- In2ScAlN4 (Cm), -1% uniaxial strain along [100]: AM05 hole mass (harmonic mean over directions) 1.294 m_e, energy relative to the unstrained cell 0.789 meV/atom, uniaxial stress, positive in tension -1.676 GPa
- Mn-Fe-Co compound MnFe2Co (P-6m2, no. 187): PBE (remark: doubtful) Drude plasma energy (along c) 5.170 eV, resistivity times mean free path, ρλ (mean over directions) 5.591 10⁻¹⁶ Ω m², resistivity times mean free path, ρλ (in the basal plane) 5.430 10⁻¹⁶ Ω m², resistivity times mean free path, ρλ (along c) 5.944 10⁻¹⁶ Ω m²
- aluminum gallium nitride AlGa2N3 (Imm2, no. 44), +1.5% biaxial strain in (001), no Poisson relaxation: PBEsol lowest optical phonon at the zone centre (negative if imaginary) 174.8 cm⁻¹, mean electronic relative permittivity 5.569, long-wavelength refractive index (mean over directions) 2.360
- cesium manganese iodide CsMnI3 (P6_3/mmc, no. 194): SevenNet-l3i5 (machine-learned potential) energy of formation -1.03 eV/atom
- ordered Cd0.5Hg0.5Se (P3m1, no. 156): Stillinger-Weber (force field) volume 27.9 Å³/atom
- Cu2FP (R-3m, no. 166), pressure: 2 GPa: LDA density of states within about 0.2 eV of the Fermi level 0.313 states/eV per atom, mean Fermi velocity 6.093 10⁵ m/s
- Nb4AsP3 (Pmm2), -2% biaxial strain in the (001) plane: PBEsol density of states within about 0.2 eV of the Fermi level 0.172 states/eV per atom, energy relative to the unstrained cell 15.72 meV/atom, mean in-plane stress, positive in tension -7.691 GPa
- tantalum carbide Ta8C5 (R-3m, no. 166), +3% strain along [0001], no Poisson relaxation: PBE mean distance to the nearest neighbour 2.207 Å, shortest distance from C to its first shell of neighbours 2.203 Å, longest distance from C to its first shell of neighbours 2.232 Å
- ordered CdTe0.5Se0.5 (P-4m2, no. 115): r2SCAN lattice constant a 4.495 Å, lattice constant c 6.325 Å, density 5.606 g/cm³, mean distance to the nearest neighbour 2.717 Å, shortest distance from Se to its first shell of neighbours 2.685 Å, longest distance from Se to its first shell of neighbours 2.685 Å
- Nb6WC2P5 (P3m1): PBEsol energy of formation -0.73 eV/atom
- ordered RbCl0.6Br0.4 (Immm, no. 71), (001) plane strained biaxially by +1%: optB88-vdW mean electron mass 0.39 m_e
- beta-NaFeO2-type GeN2Zn, +3% biaxial strain in (001), no Poisson relaxation: PBE mean electron mass 0.15 m_e
- Ni-Cu-Al compound NiCu2Al (P2/m, no. 10): PBEsol energy of formation -0.25 eV/atom
- BrIn2Sb (P-6m2, no. 187), pressure: 3 GPa: PBE+D3(BJ) volume 25.4 Å³/atom
- ordered Sn0.25Si0.75O2 (P2/m, no. 10): r2SCAN hole mass (harmonic mean over directions) 1.335 m_e, shear modulus (Hill average) 174.1 GPa, Young's modulus (Hill average) 433.2 GPa, Poisson's ratio (Hill average) 0.244, longitudinal speed of sound in a polycrystal 9.936 km/s
- cadmium tin oxide CdSn3O4, 2D form, uniaxial strain of -2% in the sheet plane, transverse to the shortest primitive vector: PBEsol (remark: doubtful) mean electron mass 2.58 m_e
- Mn-Co-Ni compound Mn3Co2Ni (P4/mmm, no. 123), (001) plane strained biaxially by +1.6%: PBE volume 12.1 Å³/atom
- NbPF (Cmmm), -3.6% uniaxial strain along [010]: PBEsol volume 15.6 Å³/atom
- CNNb2 (P4/mmm, no. 123), +3% uniaxial strain parallel to [100]: PET-OMat-S (machine-learned potential) energy relative to the unstrained cell 8.304 meV/atom, uniaxial stress, positive in tension 7.887 GPa
- scandium indium gallium sulfide Sc2InGaS6 (Cm, no. 8): PBEsol hole mass (harmonic mean over directions) 0.664 m_e
- Hf3Nb3Al2C4 (P3m1): PBEsol volume 14.0 Å³/atom
- lutetium gallium aluminum oxide LuGaAl2O6 (C2/m, no. 12): HSE06@PBE calculated band gap 5.60 eV
- vanadium molybdenum hydride VMoH (Cm, no. 8): PBEsol volume 10.3 Å³/atom
- Fe-Co-Pd-Ni compound FeCoPdNi (Pmmm, no. 47): PBE density of states within about 0.2 eV of the Fermi level 0.668 states/eV per atom, spin polarisation near the Fermi level -58.19 %, largest spin moment on one atom 2.898 μB